compound, space group, functional, result
Hf2 S6 Ti1, #12, r²SCAN+rVV10, avg. Bader charge (Hf) 2.22 e; avg. Bader charge (Ti) 1.88 e; avg. Bader charge (S) -1.06 e
Al1 Cu2, #139, r²SCAN, avg. Bader charge (Cu) -0.81 e; avg. Bader charge (Al) 1.63 e
Ba2 Fe1 Se3, #62, r²SCAN+rVV10, avg. Bader charge (Ba) 1.44 e; avg. Bader charge (Fe) 0.84 e; avg. Bader charge (Se) -1.24 e
Hf1 Re1 Si1, #189, r²SCAN, avg. Bader charge (Hf) 1.65 e; avg. Bader charge (Re) -0.98 e; avg. Bader charge (Si) -0.67 e
Sb1 Sn3 Te4, #139, r²SCAN+rVV10, avg. Bader charge (Sn) 0.67 e; avg. Bader charge (Sb) 0.31 e; avg. Bader charge (Te) -0.58 e
Al1 Ir2 Mg3 Y3, #189, r²SCAN, avg. Bader charge (Y) 1.60 e; avg. Bader charge (Mg) 1.42 e; avg. Bader charge (Ir) -3.03 e; avg. Bader charge (Al) -2.99 e
Ag3 Li1 Np2 S6, #12, r²SCAN, avg. Bader charge (Li) 0.91 e; avg. Bader charge (Ag) 0.49 e; avg. Bader charge (Np) 2.01 e; avg. Bader charge (S) -1.07 e
Mn2 O24 P6 Sn1 V3, #1, r²SCAN+U, avg. Bader charge (Mn) 1.63 e; avg. Bader charge (Sn) 2.75 e; avg. Bader charge (V) 2.17 e; avg. Bader charge (P) 3.91 e; avg. Bader charge (O) -1.50 e
F5 O2 Pb2 V1, #2, r²SCAN, avg. Bader charge (Pb) 1.63 e; avg. Bader charge (V) 2.37 e; avg. Bader charge (O) -0.92 e; avg. Bader charge (F) -0.76 e
Ag2 F7 Pd1, #15, r²SCAN, avg. Bader charge (Ag) 1.10 e; avg. Bader charge (Pd) 1.86 e; avg. Bader charge (F) -0.58 e
Cu1 Ga3 Sr1, #107, r²SCAN, avg. Bader charge (Sr) 1.35 e; avg. Bader charge (Cu) -0.54 e; avg. Bader charge (Ga) -0.27 e
C12H24MnN10O8, #2, r²SCAN+rVV10, avg. Bader charge (Mn) 1.58 e; avg. Bader charge (C) 0.36 e; avg. Bader charge (O) -1.29 e; avg. Bader charge (N) -0.64 e; avg. Bader charge (H) 0.45 e
Rb2Ga2P2S9, Pmn21, r²SCAN+rVV10, avg. Bader charge (Rb) 0.86 e; avg. Bader charge (Ga) 1.29 e; avg. Bader charge (P) 1.65 e; avg. Bader charge (S) -0.84 e
Cu1 Mn2 Pt5, #139, r²SCAN, avg. Bader charge (Mn) 1.08 e; avg. Bader charge (Pt) -0.49 e; avg. Bader charge (Cu) 0.28 e
In6 Pd1 Y1, #123, r²SCAN, avg. Bader charge (Y) 1.59 e; avg. Bader charge (Pd) -0.87 e; avg. Bader charge (In) -0.12 e
Ag6 Al1 Zn2, #15, r²SCAN, avg. Bader charge (Ag) -0.30 e; avg. Bader charge (Zn) 0.33 e; avg. Bader charge (Al) 1.15 e